First-principles data

formula & space group & system & theory & remark & result & measured \\
\hline
Au₆Cu & P4/mmm & - & PBEsol & without LO-TO splitting & maximum zone-center phonon frequency (no LO-TO splitting) 165 cm⁻¹ & - \\
Al₂NP & Pmc2₁ & -1% (010) biaxial strain & PBEsol & - & lowest zone-centre optic mode frequency (negative when imaginary) 130.9 cm⁻¹; κl,avg (300 K) 51.93 W/mK; average κL at 300 K (isotopically pure) 51.94 W/mK & - \\
Sc₃CoIn₂ & P4/mmm & -1.2% (110) biaxial strain & PBEsol & doubtful & mean density of states in a window of roughly ±0.2 eV centred on EF 0.515 states/eV per atom & - \\
IrRhZnGa & F-43m & - & PET-OMAD-S (machine-learned potential) & - & lowest zone-centre optic mode frequency (negative when imaginary) 161.2 cm⁻¹ & - \\
hafnium monosilicide & F-43m & - & RPA@r2SCAN & - & formation energy per atom 0.6 eV per atom & HfSi (Pnma): formation enthalpy -34 kcal/mol (298 K, listed as formation energy) \\
Ni₂AgCuIn₂ & P3m1 & - & HSE06 & - & formation energy per atom 0.0 eV per atom & - \\
CsRb3Na2P2 & P3m1 & - & GW (G0W0@PBE) & - & theoretical band gap 0.8 eV & - \\
InSiTe3 & P-31m & -2.4% uniaxial strain along [1-100], other dimensions held & rVV10 & - & lowest zone-centre optic mode frequency (negative when imaginary) 26.40 cm⁻¹ & - \\